Crystal; System; Theory; Remark; Result
Si₂H₆* → 2 SiH₃* on Si/Ti-terminated Ti₅Si₃(0001); -; RPBE//rev-vdW-DF2; "the program warned about an electronic state; it probably has a faster way to split; no saddle, as the path falls straight to the products"; "proposed-path barrier height above the adsorbed initial state 0.29 eV; E_max(proposed path) − E(gas-phase reactant) -1.39 eV"
TaF₅ adsorbed on the Si-terminated TaSi₂(101̄2) surface pre-covered by 13.8 H nm⁻²; supercell area of 1.53 nm²; optB88-vdW//rev-vdW-DF2; "the same calculation in rev-vdW-DF2 missed its lab check on clean surfaces; it binds differently on the clean surface"; change in adsorbate binding energy from the clean surface (positive = weakened, negative = strengthened) 0.13 eV